Computed values

Mo5Ta7W4 [#215]
functional: PET-OMat-S (machine-learned potential)
bulk modulus: 234 GPa

AgAlSeTe [#24]
functional: DFT (r2SCAN)
bulk modulus: 52 GPa

GeS5Sc5 [#12]
functional: PET-OMAD-S (machine-learned potential)
bulk modulus: 79 GPa

Co8In3Mn4Zn [#221]
functional: DFT (LDA)
bulk modulus: 212 GPa

AsMo4P3 [#6]
functional: DFT-PBEsol
bulk modulus: 213 GPa

Co3Ge4HfPd3 [#6]
functional: PET-OMat-S (machine-learned potential)
bulk modulus: 154 GPa

MgCd2Y3Au2Ag [Amm2]
functional: DFT (r2SCAN)
bulk modulus: 80 GPa

Pb4SeTe3 [Cmmm]
functional: DFT (r2SCAN)
bulk modulus: 44 GPa

Al8Co4NiPtRu2 [#139]
functional: DFT-PBEsol
bulk modulus: 197 GPa

As2CaO8Sr2 [#166]
functional: MACE-MPA-0 (machine-learned potential)
bulk modulus: 88 GPa

AgAuBr6Cs8 [#71]
functional: MACE-MPA-0 (machine-learned potential)
bulk modulus: 8 GPa

Bi3S6Sc [#148]
functional: MACE-MPA-0 (machine-learned potential)
bulk modulus: 49 GPa

BrTeY [#59]
functional: DFT (LDA)
bulk modulus: 30 GPa

Sc3RhPd2Ga3 [P-62m]
functional: SevenNet-0 (machine-learned potential)
bulk modulus: 114 GPa

Mg2Rh2Sr [#127]
functional: DFT-PBEsol
bulk modulus: 80 GPa

LaYFe2CSi2 [Cm]
functional: PET-OMat-S (machine-learned potential)
bulk modulus: 104 GPa

Ga4PBi3 [P-43m]
functional: DFT-PBEsol
bulk modulus: 49 GPa

AgCu5Pt4 [#123]
functional: PET-MAD-S 1.6 (machine-learned potential)
bulk modulus: 167 GPa

PtSrZn [#194]
functional: AM05
bulk modulus: 66 GPa

Bi2InNi2Sn [#132]
functional: PET-OMat-S (machine-learned potential)
bulk modulus: 72 GPa

Ag4CoSc5 [#123]
functional: DFT-PBEsol
bulk modulus: 96 GPa

Ag5Sn [#155]
functional: hybrid DFT (HSE06)
bulk modulus: 84 GPa

Se5TeY5 [#12]
functional: SevenNet-0 (machine-learned potential)
bulk modulus: 64 GPa

Ca2LaYAl4Si4 [C2/m]
functional: hybrid DFT (HSE06)
bulk modulus: 69 GPa

AsC2Hf4In [#187]
functional: PET-MAD-S 1.6 (machine-learned potential)
bulk modulus: 139 GPa

GeSn5V3 [#5]
functional: DFT-PBEsol
bulk modulus: 112 GPa

ILaPt [#164]
functional: PET-MAD-S 1.6+D3(BJ) (machine-learned potential)
remark: doubtful: it relaxed to a cell whose proportions differ from the given one's by over 8%
bulk modulus: 31 GPa

AgBr3ClRb2 [#38]
functional: hybrid DFT (HSE06)
bulk modulus: 10 GPa

MnP-type molybdenum monoarsenide
functional: DFT (r2SCAN)
bulk modulus: 179 GPa

Ti4NbMo3Fe4 [P2/m]
functional: MACE-MPA-0 (machine-learned potential)
bulk modulus: 161 GPa

Mo6Nb2W [#12]
functional: DFT-PBEsol
bulk modulus: 264 GPa

Mg2SeTe [#156]
functional: DFT-PBEsol
bulk modulus: 41 GPa